r²SCAN+rVV10 predicts that a substrate-free HfO₂ film with a thickness of 8 cation layers, cut parallel to the (100) plane of the polar Pca21 crystal (polar along c, each face carrying 2 H₂O per 25 Å² surface cell) (remark: not checked against measurements) has an energy with respect to the bulk monoclinic (P21/c) phase and isolated H₂O at 0 K of 34.9 meV per cation and an E(parent bulk) − E(monoclinic P21/c bulk) of 44.8 meV per cation.
r²SCAN+rVV10 predicts that wurtzite GaN with Sc on 41.7% of the cation sites, with the dopants confined to every second basal plane (stress-free, Ga28Sc20N48 cell) (remark: not checked against measurements) has a square of the thickness-mode electromechanical coupling factor k_t of 7.6 %.
DFT-r2SCAN predicts that an In atom (bonded to 6 O; 2.64 Å from the defect) at interstitial H (charge +1; as a hydroxyl; nearest metals In at 2.6 Å, In at 2.6 Å, Zn at 2.8 Å, Ga at 3.0 Å and Ga at 3.0 Å) in amorphous InGaZnO4 of low density (5.53 g/cm³) (remark: such values missed their lab check, which had only other elements; a learned potential made the glass; the sign means little, as η is near 1) has a ¹¹⁵In C_Q of 188 MHz and a η_Q of 0.96.
DD-PBE0 on HSE06 geometries gives the point defect Al_Si in β-Si₃N₄ (P6₃/m) (charge 0, spin 1/2, about Cs symmetry, nucleus: Si with 4 N at 1.73 to 1.74 Å, 3.36 Å from the atom with the most spin, mean of 4 alike) a local spin population from Voronoi analysis of 0.000 electrons.
transition-state theory on ωB97M-V//r²SCAN+rVV10 with a CCSD(T) cluster correction predicts that the reaction Si2H6(g) + H* → SiH3* + SiH4(g) (exchange with a surface group; the molecule's Si atom gives one of its own H atoms to the leaving group, and takes the surface's) at a surface Si atom on H/Si(001)-(2×1) with ε∥ = +1.5% (2.44 nm² simulation cell) (remark: not checked against measurements) has a log10(rate/s⁻¹) per free site from the gas at 1 Torr, 400 °C of -9.7, a log10(rate/s⁻¹) per free site from the gas at 1 Torr, 600 °C of -6.9, a log10(rate/s⁻¹) per free site from the gas at 1 Torr, 800 °C of -5.1, a log10(rate/s⁻¹) per free site from the gas at 1 Torr, 1000 °C of -3.8, a lg(k/s⁻¹), adsorbed state → TS, at 400 °C of -2.5 and a lg(k/s⁻¹), adsorbed state → TS, at 600 °C of 1.0.
r²SCAN+rVV10 gives a gain peak (mostly the antisymmetric deformation of CH3 bonded to Si) in the infrared difference spectrum (after less before, reacting groups only, field normal to the surface, 20 cm-1 line width) of the step O-H* + SiMe3(NMe2) → O-SiMe3* + HNMe2 on dried amorphous SiO₂ slab with a free OH coverage of 1.4 per nm² and strained Si exposed at the surface (slab model with a cell area of 1.5 nm²) (remark: not checked against measurements; one small patch, and a learned potential made the glass; the product may have lower forms) an integrated absorption intensity A gained per cell, as for one IR line of equal height of 4.3 km/mol.
HSE06 (partly with r²SCAN force constants) + T-matrix and Boltzmann transport gives interstitial P in wurtzite AlN (P63mc) (charge -1, no free-carrier scattering, averaged over directions) (remark: the same calculation in r2SCAN missed its lab check on dopants that give free carriers; the defect's scattering is probably a little low) a defect concentration at which κ_latt(300 K) is 10% below its defect-free value of 1.5e+18 per cm³ and a defect concentration at which κ_latt(300 K) is 50% below its defect-free value of 2.5e+19 per cm³.
harmonic transition-state theory on r²SCAN+rVV10//rev-vdW-DF2 gives the NH₃ + F → NH₂ + HF reaction with all species adsorbed on Ru(0001) (remark: the same calculation in rev-vdW-DF2 missed its lab check on barriers) a 300 °C reverse rate constant per site at unit coverages, log10(k/s⁻¹) of 10.6.